Simulation summary

the gas-phase dissociation YHEt2 → YEt2 + H by PBE0-D3(BJ)//ωB97X-D3(BJ) (remark: not checked against measurements) -> bond dissociation energy at 0 K 2.98 eV
a-InGaZnO4 cooled at a rate of 3 × 10¹² K/s, O atom (bonded to 3 Ga; 3.20 Å from the defect) at an O vacancy (charge +2; the missing O was bonded to 2 In, 1 Ga and 1 Zn; nearest metals In at 2.4 Å, In at 2.5 Å, Zn at 2.5 Å, Ga at 2.9 Å and Ga at 3.4 Å) by DFT (r2SCAN) (remark: not checked against measurements; a learned potential made the glass; without the cell's charged background, about 0.2 eV higher per unit of positive charge; with the core hole its sign may differ) -> initial-state O 1s binding-energy shift (relative to its element's mean in the defect-free film) 0.61 eV, initial-state O 1s binding-energy shift (relative to the same atom without the defect) -0.21 eV